Compound & Symmetry & System & Functional & Remark & Result \\
\hline
Cs$_{2}$PdTe$_{2}$ & Immm & - & HSE06 & - & computed band-gap energy 1.29 eV \\
In$_{2}$SeBr$_{4}$ & I4/mmm & - & SCAN+rVV10 & - & computed band-gap energy 0.99 eV \\
chalcopyrite magnesium silicon diphosphide & - & under uniaxial strain of +3% in the [100] direction & r2SCAN & without LO-TO splitting & highest optical phonon frequency at Γ 482 cm^-1 \\
Hg$_{2}$InAlI$_{4}$ & P1 & (001) in-plane biaxial strain of +1.5% & PBEsol & without LO-TO splitting & highest optical phonon frequency at Γ 332 cm^-1 \\
RbKPdBr$_{3}$Cl & Pm & - & r2SCAN & - & formation energy from the elements -1.50 eV atom⁻¹ \\
Zr2TaVN4 & P3m1 & - & r2SCAN & - & formation energy from the elements -1.46 eV atom⁻¹ \\
PtCd$_{5}$ & Cmmm & in the unit cell of PtAu$_{5}$ & HSE06 & - & lowest optical phonon frequency at Γ (imaginary shown as negative) 93.57 cm^-1 \\
SnGeSi$_{2}$O$_{8}$ & Immm & - & PBEsol & without LO-TO splitting & highest optical phonon frequency at Γ 877 cm^-1 \\